{"compound": "In3AsSSe2(100)", "space_group": "No. 31", "system": "8.2 Å thick", "method": "HISS", "remark": "doubtful: it includes the strain energy of another functional's geometry", "γ_surf [J/m2]": 0.37}